Calculated properties

ωB97M-V//ωB97X-D3(BJ) run on gaseous SnF3Cl, name: chlorotrifluorotin finished: ΔE_relax (cation, neutral geometry → cation geometry) = -0.79 eV, energy change on structural relaxation of the anion after vertical electron attachment = -1.13 eV
ωB97M-V//ωB97X-D3(BJ) run on gaseous Cu(hfac)(vtms), name: (hexafluoroacetylacetonato)(vinyltrimethylsilane)copper finished: ΔE_relax (cation, neutral geometry → cation geometry) = -0.68 eV, energy change on structural relaxation of the anion after vertical electron attachment = -0.47 eV
ωB97M-V//ωB97X-D3(BJ) run on gaseous GaH2(OiPr), name: dihydrido(isopropoxo)gallium finished: ΔE_relax (cation, neutral geometry → cation geometry) = -0.73 eV
ωB97M-V//ωB97X-D3(BJ) run on gaseous MnO2, name: manganese dioxide (remark: a ground state's spin is unsure; spin-contaminated) finished: ΔE_relax (cation, neutral geometry → cation geometry) = -0.19 eV
ωB97M-V//ωB97X-D3(BJ) run on gaseous Co(MeCp), name: (methylcyclopentadienyl)cobalt finished: ΔE_relax (cation, neutral geometry → cation geometry) = -0.04 eV, energy change on structural relaxation of the anion after vertical electron attachment = -0.04 eV
ωB97M-V//ωB97X-D3(BJ) run on gaseous InCl3(PMe3), name: trichloro(trimethylphosphine)indium finished: E_cation(relaxed, weakly bound fragments) − E_cation(neutral geometry) = -1.08 eV
ωB97M-V//ωB97X-D3(BJ) run on gaseous InF2I, name: difluoroiodoindium finished: ΔE_relax (cation, neutral geometry → cation geometry) = -0.51 eV, energy change on structural relaxation of the anion after vertical electron attachment = -1.17 eV
ωB97M-V//ωB97X-D3(BJ) run on gaseous AlH2(OiPr), name: dihydrido(isopropoxo)aluminium finished: ΔE_relax (cation, neutral geometry → cation geometry) = -0.79 eV
ωB97M-V//ωB97X-D3(BJ) run on gaseous Ir(OH)3, name: trihydroxoiridium finished: ΔE_relax (cation, neutral geometry → cation geometry) = -0.31 eV, energy change on structural relaxation of the anion after vertical electron attachment = -1.04 eV
ωB97M-V//ωB97X-D3(BJ) run on gaseous Ti(NEtMe)2, name: bis(ethylmethylamido)titanium finished: E(cation, rearranged minimum) − E(cation, neutral geometry) = -0.54 eV
ωB97M-V//ωB97X-D3(BJ) run on gaseous TiF2(NMe2), name: (dimethylamido)difluorotitanium finished: ΔE_relax (cation, neutral geometry → cation geometry) = -0.26 eV
ωB97M-V//ωB97X-D3(BJ) run on gaseous SnF2(NH2)2, name: diamidodifluorotin finished: ΔE_relax (cation, neutral geometry → cation geometry) = -1.08 eV, energy change on structural relaxation of the anion after vertical electron attachment = -1.12 eV
ωB97M-V//ωB97X-D3(BJ) run on gaseous Ru(CO)3(PH3), name: tricarbonyl(phosphine)ruthenium finished: ΔE_relax (cation, neutral geometry → cation geometry) = -1.00 eV, energy change on structural relaxation of the anion after vertical electron attachment = -0.47 eV
ωB97M-V//ωB97X-D3(BJ) run on gaseous CHCl=CHCl, name: (Z)-1,2-dichloroethylene (remark: the ion is twisted about the double bond) finished: ΔE_relax (cation, neutral geometry → cation geometry) = -0.27 eV
ωB97M-V//ωB97X-D3(BJ) run on gaseous GeCl3(OH), name: trichloro(hydroxy)germane finished: ΔE_relax (cation, neutral geometry → cation geometry) = -0.76 eV, energy change on structural relaxation of the anion after vertical electron attachment = -1.48 eV
ωB97M-V//ωB97X-D3(BJ) run on gaseous HfF4(NCMe), name: (acetonitrile)tetrafluorohafnium finished: E(cation, rearranged minimum) − E(cation, neutral geometry) = -2.22 eV
ωB97M-V//ωB97X-D3(BJ) run on gaseous FeS, name: iron monosulfide (remark: a ground state's spin is unsure) finished: ΔE_relax (cation, neutral geometry → cation geometry) = 0.00 eV, energy change on structural relaxation of the anion after vertical electron attachment = -0.13 eV
ωB97M-V//ωB97X-D3(BJ) run on gaseous GeHI2, name: diiodogermyl radical finished: ΔE_relax (cation, neutral geometry → cation geometry) = -0.86 eV, energy change on structural relaxation of the anion after vertical electron attachment = -0.87 eV
ωB97M-V//ωB97X-D3(BJ) run on gaseous GaHI2, name: hydridodiiodogallium finished: ΔE_relax (cation, neutral geometry → cation geometry) = -0.51 eV, energy change on structural relaxation of the anion after vertical electron attachment = -1.09 eV
ωB97M-V//ωB97X-D3(BJ) run on gaseous SeCl(NCO), name: chloro(isocyanato)selenium finished: ΔE_relax (cation, neutral geometry → cation geometry) = -0.20 eV, energy change on structural relaxation of the anion after vertical electron attachment = -1.57 eV
ωB97M-V//ωB97X-D3(BJ) run on gaseous MgH(OH), name: hydrido(hydroxo)magnesium finished: E(cation, rearranged minimum) − E(cation, neutral geometry) = -3.54 eV
ωB97M-V//ωB97X-D3(BJ) run on gaseous NbCl5(PH3), name: pentachloro(phosphine)niobium (remark: DFT may falsely share the charge between the ion's pieces) finished: E_cation(relaxed, weakly bound fragments) − E_cation(neutral geometry) = -1.13 eV
ωB97M-V//ωB97X-D3(BJ) run on gaseous GaH2I, name: dihydridoiodogallium finished: ΔE_relax (cation, neutral geometry → cation geometry) = -0.26 eV, energy change on structural relaxation of the anion after vertical electron attachment = -0.55 eV
ωB97M-V//ωB97X-D3(BJ) run on gaseous InMe2(SH), name: dimethyl(sulfanyl)indium finished: ΔE_relax (cation, neutral geometry → cation geometry) = -0.64 eV
ωB97M-V//ωB97X-D3(BJ) run on gaseous TiCl(OMe)2, name: chlorodimethoxotitanium finished: ΔE_relax (cation, neutral geometry → cation geometry) = -0.33 eV
ωB97M-V//ωB97X-D3(BJ) run on gaseous Si2H3, name: disilenyl radical finished: ΔE_relax (cation, neutral geometry → cation geometry) = -1.02 eV, energy change on structural relaxation of the anion after vertical electron attachment = -0.05 eV
ωB97M-V//ωB97X-D3(BJ) run on gaseous Ta(NEtMe)2, name: bis(ethylmethylamido)tantalum (remark: a ground state's spin is unsure) finished: E(cation, rearranged minimum) − E(cation, neutral geometry) = -0.27 eV
ωB97M-V//ωB97X-D3(BJ) run on gaseous AlMe2F, name: fluorodimethylaluminium finished: ΔE_relax (cation, neutral geometry → cation geometry) = -0.60 eV
ωB97M-V//ωB97X-D3(BJ) run on gaseous RhH(PF3)4, name: hydridotetrakis(trifluorophosphine)rhodium finished: ΔE_relax (cation, neutral geometry → cation geometry) = -1.27 eV
ωB97M-V//ωB97X-D3(BJ) run on gaseous AlOF, name: fluorooxoaluminium finished: ΔE_relax (cation, neutral geometry → cation geometry) = -0.24 eV, energy change on structural relaxation of the anion after vertical electron attachment = -0.42 eV
ωB97M-V//ωB97X-D3(BJ) run on gaseous Hf(OMe)3, name: trimethoxohafnium finished: ΔE_relax (cation, neutral geometry → cation geometry) = -0.29 eV, energy change on structural relaxation of the anion after vertical electron attachment = 0.00 eV
ωB97M-V//ωB97X-D3(BJ) run on gaseous V(OH)4, name: tetrahydroxovanadium finished: ΔE_relax (cation, neutral geometry → cation geometry) = -0.73 eV, energy change on structural relaxation of the anion after vertical electron attachment = -0.84 eV